{"formula": "bare W(110)", "case": "reaction [CH2O]* + Mo(NtBu)2(NMe2)2 → NMe2* + [CH2O]Mo(NtBu)2(NMe2)* (Mo(NtBu)2(NMe2)2 = bis(tert-butylimido)bis(dimethylamido)molybdenum) at a full inhibitor layer of trimethoxy(propyl)silane (bound by Si(nPr)(OMe)3 → SiC5H13O2* + CH2O* + ½ H2; 2.0 per nm²), less one molecule per cell,, 1.48 nm² cell, gas at 10 Pa", "xc": "transition-state theory on optB88-vdW//r2SCAN+rVV10", "remark": "not checked against measurements; an unconfirmed saddle; the reference layer relaxed to a lower form; with estimated vibrations", "log k (base 10, k in s⁻¹) for the surface reaction from the adsorbed state at 250 °C": 3.6}